DFT results

magnesium zinc oxide MgZn3O4 in No. 25
functional: PBEsol
electron effective mass: 0.21 electron masses

m-zirconium(IV) oxide
functional: AM05
electron effective mass: 1.62 electron masses

lonsdaleite (carbon), (0001) plane strained biaxially by +1%
functional: PBEsol
electron effective mass: 0.38 electron masses
measured: unstrained C (diamond, Fd-3m): electron mass = 0.386 m_e (single crystal, conductivity, time-resolved cyclotron resonance)

S1 Se8 Te1 Zn10 in No. 8, -3% (001) biaxial strain, out-of-plane dimension fixed
functional: PBEsol
electron effective mass: 0.11 electron masses

tungsten(IV) sulfide in No. 194
functional: MS2
electron effective mass: 0.51 electron masses

Cd1 Mg4 S4 Te1 in No. 160
functional: PBE
electron effective mass: 0.20 electron masses

As1 Bi1 Cl12 Li2 in No. 2
functional: PBE
electron effective mass: 1.27 electron masses

indium aluminum nitride InAlN2 in No. 156, +1.5% (0001) biaxial strain, out-of-plane dimension fixed
functional: AM05
electron effective mass: 0.13 electron masses

barium strontium hafnium oxide BaSrHf2O6 in No. 123
functional: GLLB-SC
electron effective mass: 0.56 electron masses

scandium orthotantalate in No. 88
functional: r2SCAN
electron effective mass: 1.66 electron masses

NaLaHf2O6 in I-42m
functional: PBEsol
remark: doubtful
electron effective mass: 1.24 electron masses

barium lead zirconium oxide BaPbZr2O6 in No. 38, (001) plane strained biaxially by +1.5%
functional: PBEsol
electron effective mass: 0.82 electron masses

Ge1 Hf1 O14 Sc4 Si2 in No. 8
functional: PBEsol
electron effective mass: 2.32 electron masses

Ga2ScAlO6 in P1, +1.5% biaxial strain in the (100) plane, other dimensions held
functional: LDA
electron effective mass: 0.34 electron masses

tungsten molybdenum selenide WMoSe4 in No. 59, (010) plane strained biaxially by +0.5%
functional: PBE
remark: doubtful: the k-points may have missed a band edge, or a crossing of bands
electron effective mass: 0.75 electron masses

barium calcium titanium oxide BaCaTi2O6 in No. 6, pressure: 8 GPa
functional: PW91
electron effective mass: 0.61 electron masses

lithium lanthanum iron oxide LiLa2FeO6 in No. 148, (0001) plane strained biaxially by +1.2%
functional: r2SCAN
electron effective mass: 1.55 electron masses

Ga2Al2PAs3 in Cm, +2% uniaxial strain along [100], other dimensions held
functional: PBE
electron effective mass: 0.08 electron masses

Ba2ZnWO6 in Fm-3m, +1.2% uniaxial strain along [110]
functional: GLLB-SC
remark: doubtful
electron effective mass: 2.02 electron masses

sodium platinum hydride Na2PtH4 in No. 139
functional: PBE
electron effective mass: 0.51 electron masses

magnesium cadmium zinc oxide MgCdZn4O6 in No. 8, [010] axis strained by -2.4%, remaining dimensions unchanged
functional: PBE+D3(BJ)
electron effective mass: 0.16 electron masses

lithium lanthanum niobium oxide LiLaNb2O7 in No. 119
functional: AM05
electron effective mass: 0.49 electron masses

Ga3AlB2N6 in Amm2, at 1 GPa
functional: vdW-DF-cx
electron effective mass: 0.32 electron masses

WMo3Te8 in Imm2, -2.4% uniaxial strain along [010]
functional: LDA
remark: doubtful
electron effective mass: 0.49 electron masses

Ba1 Hf1 O6 Sr1 Ti1 in No. 25
functional: PBE
electron effective mass: 0.70 electron masses

barium titanium zirconium oxide Ba3Ti2ZrO9 in No. 65, (001) plane strained biaxially by -2.4%
functional: r2SCAN
electron effective mass: 0.67 electron masses

In3AlGa2P6 in P31m, +2% biaxial strain in the (0001) plane
functional: optB86b-vdW
electron effective mass: 0.14 electron masses

Al4 As1 P3 in No. 38
functional: PBE
electron effective mass: 0.31 electron masses

Ba2PbHfO6 in Fm-3m
functional: PBEsol
remark: doubtful
electron effective mass: 0.32 electron masses

bismuth manganese sulfide BiMnS3 in No. 12
functional: rev-vdW-DF2
electron effective mass: 0.59 electron masses

magnesium cadmium zinc sulfide MgCd2ZnS4 in No. 6
functional: r²SCAN+D4
electron effective mass: 0.21 electron masses

Na2LiAlH6 in Fm-3m, +1% uniaxial strain along [110]
functional: PBEsol
remark: doubtful
electron effective mass: 0.53 electron masses